First-principles data

With r2SCAN, we obtain for Au₈In₂Sn (Immm, orthorhombic) a formation energy of -0.1 eV/atom.

With r2SCAN, we obtain for MgZrAs (P4/nmm, tetragonal) a reflectance (450 nm) of 47 %, a reflectance (550 nm) of 42 %, a reflectance (633 nm) of 41 % and a reflectance (650 nm) of 42 %.

With r2SCAN+rVV10, we obtain for KAuZrSe3 (P21/m) a mean Bader charge (K) of 0.81 e, a mean Bader charge (Au) of -0.16 e, a mean Bader charge (Zr) of 2.03 e and a mean Bader charge (Se) of -0.90 e.

Calculations on CsAcS₂ (R-3m, rhombohedral) with r2SCAN+rVV10 yield a mean Bader charge (Cs) of 0.79 e, a mean Bader charge (Ac) of 2.07 e and a mean Bader charge (S) of -1.43 e.

With r2SCAN+rVV10, we obtain for Na₃Ba₃Sb₂As (P-62m, hexagonal) a calculated band gap of 1.1 eV.

With r2SCAN+U+rVV10 shifted to the HSE06 gap, we obtain for RbZn₂MnCl₈ (P-1, triclinic) a refractive index at long wavelengths of 2.05, an electronic permittivity of 4.21, a refractive index at 589 nm of 1.94, a birefringence at long wavelengths of 0.327, a birefringence at 589 nm of 0.451 and an onset of direct absorption at 1 per μm of 1.28 eV.

Calculations on Ba₂PoF₂ (I4/mmm, tetragonal) with r2SCAN shifted to the HSE06 gap+SOC yield a refractive index at long wavelengths of 2.16, an electronic permittivity of 4.67, a refractive index at 589 nm of 2.35, a birefringence at long wavelengths of 0.126, a birefringence at 589 nm of 0.226 and an onset of direct absorption at 1 per μm of 2.40 eV.

Calculations on Fe₃(PO₄)₄ (P2₁/c, monoclinic) with r2SCAN+U yield an electrons per atom (filled shells, Fe 3d) of 5.6, a band centre from the Fermi level (filled shells, Fe 3d) of -5.87 eV, an electrons per atom (filled shells, P 3p) of 1.0, a band centre from the Fermi level (filled shells, P 3p) of -5.06 eV, an electrons per atom (filled shells, O 2p) of 5.0 and a band centre from the Fermi level (filled shells, O 2p) of -2.97 eV.

With r2SCAN+rVV10 shifted to the HSE06 gap, we obtain for K2TiSe3 (C2/c) a refractive index at 589 nm (perpendicular to the ab plane) of 2.45, a refractive index at 589 nm (along a) of 2.47 and a refractive index at 589 nm (along b) of 2.65.

With r2SCAN shifted to the HSE06 gap+SOC, we obtain for BiSeAt (P3m1) a refractive index at 589 nm (across c) of 3.78 and a refractive index at 589 nm (along c) of 4.10.

Calculations on BaCrSn₂Cl₈ (P-1, triclinic) with r2SCAN+U+rVV10 shifted to the HSE06 gap yield an onset of direct absorption at 1 per μm of 3.89 eV, a calculated onset above band gap of 0.72 eV, an onset of direct absorption at 10 per μm of 5.25 eV, a direct absorption at 589 nm of 0.00 per μm and an efficiency of an ideal solar cell 0.5 μm thick by direct absorption of 0.2 %.

Calculations on CoAlCl₆ (C2, monoclinic) with r2SCAN+U+rVV10 yield a hole mass (at 13° from [101]) of 1.9 m_e, a hole mass (along b) of 2.3 m_e and a hole mass (at 15° from [10−1]) of 12 m_e.

With r2SCAN, we obtain for YMgInGe₂ (P3m1, trigonal) a states at the Fermi level per eV per atom of its element (Y 4d) of 0.21, a states at the Fermi level per eV per atom of its element (In 5s) of 0.025, a states at the Fermi level per eV per atom of its element (In 5p) of 0.028, a states at the Fermi level per eV per atom of its element (Ge 4s) of 0.006 and a states at the Fermi level per eV per atom of its element (Ge 4p) of 0.068.

With r2SCAN, we obtain for Sc₅Rh₃ (Cmmm, orthorhombic) a colour CIELAB (L*) of 74, a colour CIELAB (a*) of 5, a colour CIELAB (b*) of 1 and a colour CIELAB (C*) of 6.

With r2SCAN shifted to the HSE06 gap+SOC, we obtain for Fr₂HgPo₂ (C2/m, monoclinic) a refractive index at long wavelengths of 2.48, an electronic permittivity of 6.16, a refractive index at 589 nm of 3.25, a birefringence at long wavelengths of 0.719, a birefringence at 589 nm of 1.981 and an onset of direct absorption at 1 per μm of 1.45 eV.

With r2SCAN, we obtain for Sc₅Co₄Zn (P4/mmm, tetragonal) a mean Bader charge (Sc) of 1.43 e, a mean Bader charge (Co) of -1.49 e and a mean Bader charge (Zn) of -1.18 e.